Calculations on TiMoN2 in P-6m2, no. 187 with DFT (PBEsol) yield a volume per atom of 9.5 Å³/atom.

Calculations on ordered Mg0.25Cd0.5Zn0.25O in Pm, no. 6 with PBE+D4 (remark: doubtful: it includes the strain energy of another functional's geometry) yield a heat of formation of -1.55 eV atom⁻¹.

Calculations on LaMn12B6 in R-3m, no. 166 with DFT (PBE) yield a total magnetic moment per atom of 0.65 μB per atom.

With B3LYP, we obtain for TiSiC2 in R3m, no. 160 a computed energy band gap of 2.52 eV.

Calculations on AuSbAsBr in R3m with DFT (PBEsol) yield a calculated density of 8.031 g cm⁻³, a mean nearest-neighbour distance of 2.765 angstrom, a length of lattice vector a of 3.833 angstrom, a c of 23.09 angstrom and a mean Br-site bond distance (CN = 13) of 3.546 angstrom.

With rev-vdW-DF2, we obtain for Pb7SiC8 in P3m1 a calculated density of 9.339 g cm⁻³, a mean nearest-neighbour distance of 2.140 angstrom, a length of lattice vector a of 3.282 angstrom, a c of 30.02 angstrom and an average distance from the Pb site to its first coordination shell of 2.255 angstrom.

Calculations on Si5C3Ge2 in Imm2 (+3% biaxial strain in the (001) plane, other dimensions held) with SCAN yield a computed energy band gap of 0.00 eV.

With PBE+D3(BJ), we obtain for TiSn2Se6 in R-3, no. 148 (-1.5% biaxial strain parallel to (0001)) a volume per atom of 23.6 Å³/atom.